| Crystal | Case | Functional | Remark | Result |
|---|---|---|---|---|
| amorphous mixed oxide of indium, gallium and zinc in the atomic proportions 2:1:3 | metal with a share of the trapped electrons at interstitial H (charge -1; with two electrons trapped on metals) | HSE06 on r²SCAN geometries | such values missed their lab check, which had only other elements; a learned potential made the glass; some sites may ionize in a larger cell; some sites aren't minima in HSE06; most sites include a lasting rearrangement of the glass; most sites are probably less stable than at charge +1 | mean absolute nuclear quadrupole coupling constant C_Q of indium-115 across 29 sites where that atom is indium 333 MHz; ¹¹⁵In C_Q magnitude (min. of 29 In sites) 155 MHz; max abs(C_Q) for ¹¹⁵In over 29 sites where that atom is In 564 MHz; spread (1 s.d.) in the absolute value of the nuclear quadrupole coupling constant C_Q of ¹¹⁵In among 29 sites where the atom is indium 107 MHz; mean magnitude of the ¹¹⁵In quadrupolar coupling constant C_Q over the 6 sites coordinated by 3 O 306 MHz; mean magnitude of the ¹¹⁵In quadrupolar coupling constant C_Q over the 15 sites coordinated by 4 O 327 MHz |
| amorphous mixed oxide of indium, gallium and zinc in the atomic proportions 5:1:3 | metal with a share of the trapped electrons at interstitial H (charge -1; with two electrons trapped on metals) | HSE06 on r²SCAN geometries | such values missed their lab check, which had only other elements; a learned potential made the glass; most sites may ionize in a larger cell; some sites aren't minima in HSE06; most sites include a lasting rearrangement of the glass; most sites are probably less stable than at charge +1 | mean magnitude of the ¹¹⁵In quadrupolar coupling constant C_Q over the 7 sites coordinated by 5 O 218 MHz |